First-principles data

[rev-vdW-DF2] CH₃C(C)CH₂ on Al/Co-terminated CoAl(110) (remark: this method missed its lab check): E_form using CH₄ gas and H₂ gas as references = 3.38 eV
[optB88-vdW//rev-vdW-DF2] P2* on Rh(111) (remark: the same calculation in rev-vdW-DF2 missed its lab check; a pose with a barely broken bond is lower; some starts fell apart, so it may be short-lived): E_form using PH₃ gas and H₂ gas as references = -3.38 eV
[optB88-vdW//rev-vdW-DF2] CH3CHCH adsorbed on N-terminated ε-TaN(10-11) (remark: the same calculation in rev-vdW-DF2 missed its lab check): E_form using CH₄ gas and H₂ gas as references = 1.21 eV
[optB88-vdW//rev-vdW-DF2] Ti(C₂H₅)F₃ adsorbed on an aluminum-terminated γ-TiAl(110) slab (remark: the same calculation in rev-vdW-DF2 missed its lab check): E_form using solid Ti and CH₄, HF and H₂ gases as references = -5.65 eV
[rev-vdW-DF2] CCHCHC(O)CHC adsorbed on Mo(110) (remark: this method missed its lab check): energy of formation from CH₄(g), H₂O(g) and H₂(g) = 4.23 eV
[r²SCAN+rVV10//rev-vdW-DF2] CH₃CH₂CH adsorbed on δ-Ni₂Si(100) (b < a < c setting) with Ni termination (remark: the same calculation in rev-vdW-DF2 missed its lab check): E_form using CH₄ gas and H₂ gas as references = 2.24 eV
[r²SCAN+rVV10//rev-vdW-DF2] Al(Me-amd) adsorbed on Ru(10-15), Me-amd: N,N'-dimethylacetamidinate (remark: the same calculation in rev-vdW-DF2 missed its lab check): E_form using solid Al and CH₄, NH₃ and H₂ gases as references = 0.59 eV
[HSE] oxygen vacancy near the a-HfO₂/a-InGaZn₄O₇ interface, d = 0.1 Å from interface 2 into a-InGaZn₄O₇, first shell 2 Hf / 1 Zn, EF = EV (a-InGaZn₄O₇), μ ref. O₂ molecule (remark: one site in one model; a lower structure may be missing; not checked against measurements): defect formation energy in charge state +2 = -2.24 eV